| Formula | Symmetry | System | Method | Density of states within about 0.2 eV of the Fermi level [states/eV per atom] |
|---|---|---|---|---|
| rhombohedral Co3PtNb2 | R-3m, no. 166 | +1% uniaxial strain along [1-100] | MS1 | 1.190 |
| orthorhombic PtS2 (platinum disulfide) | Pnnm, no. 58 | - | HSE | 0.112 |